Calculated properties

With PBEsol, we obtain for ordered KCaAs0.25P0.75 (space group I4mm) an enthalpy of formation of -0.8 eV per atom.

Calculations on AgAlSTe (space group Cc) with PBEsol yield an enthalpy of formation of -0.5 eV per atom.

With PBEsol, we obtain for BaCu2SnS4 (space group P3_121) an enthalpy of formation of -0.9 eV per atom.

Calculations on PtAgBi6 (space group R-3) with PET-MAD-S 1.6 (machine-learned potential) (remark: doubtful: it relaxed to a cell whose proportions differ from the given one's by over 8%) yield an enthalpy of formation of 0.0 eV per atom.

With r2SCAN+rVV10, we obtain for MnCo2Se6 (space group C2/m) an enthalpy of formation of -0.4 eV per atom.

Calculations on Ti6AlPb (space group P-3m1) with PBEsol yield an enthalpy of formation of -0.2 eV per atom.

With PBEsol, we obtain for Fr3HBrF (space group C2/m) an enthalpy of formation of -1.4 eV per atom.

Calculations on Al3GaTe10 (space group Cm) with r2SCAN+rVV10 yield an enthalpy of formation of -0.4 eV per atom.

With SevenNet-l3i5+D3(BJ) (machine-learned potential), we obtain for Na2PtC6N6 (space group P-31m) an enthalpy of formation of 0.0 eV per atom.

With PET-MAD-S 1.6 (machine-learned potential), we obtain for V11Ru (space group Immm) an enthalpy of formation of -0.1 eV per atom.

Calculations on a nanosheet of In2S2Se (space group R-3m) (1-layer-thick film) with MACE-MPA-0+D3(BJ) (machine-learned potential) yield an enthalpy of formation of -0.6 eV per atom.

With r2SCAN+rVV10, we obtain for Sb6TeO12 (space group R-3) (remark: doubtful: it includes the strain energy of another functional's geometry) an enthalpy of formation of -1.4 eV per atom.

Calculations on USeO5 (space group P2_1/m) with rVV10 yield an enthalpy of formation of -2.2 eV per atom. As measured, it has a formation enthalpy of -1522 kJ/mol (298.15 K).

With BLYP, we obtain for NaMg2InSe4 (space group Ama2) (remark: doubtful: it includes the strain energy of another functional's geometry) an enthalpy of formation of -1.1 eV per atom.

Calculations on CsRhSe2 (space group P-3m1) with PBEsol yield an enthalpy of formation of -0.7 eV per atom.

With PBEsol, we obtain for ZrTi2WC4 (space group C2/m) an enthalpy of formation of -0.7 eV per atom.